| crystal | space group | system | theory | remark | γ_surf [J m⁻²] |
|---|---|---|---|---|---|
| Li2Sn5 (100) surface | P4/mbm | 5.1 Å film | PBE | - | 0.46 |
| ordered Sn0.5Si0.5O2 (110) surface | I4_1/amd | 7.0 Å film | PBE | - | 0.95 |
| N5Ta4 (001) surface | I4/m | 6.4 Å film | PET-OMat-S (machine-learned potential) | - | 1.15 |
| tetragonal tungsten trioxide (100) surface | P4/ncc | 10.5 Å film | PBEsol | - | 0.95 |
| ReW4 (0001) surface | R-3m | 13.6 Å film | PBE | doubtful: it includes the strain energy of another functional's geometry | 3.49 |
| Au3Cd2 | C2/m | (001) surface, 14.2 Å film | PBEsol+D3(BJ) | doubtful: it includes the strain energy of another functional's geometry | 1.66 |
| TaNbAl6 | C2/m | (010) surface, 3.8 Å film | PBE | doubtful: it includes the strain energy of another functional's geometry | 2.11 |
| GaAl2AsSb2 | P3m1 | (11-20) surface, 6.4 Å film | PET-OMat-S (machine-learned potential) | - | 0.54 |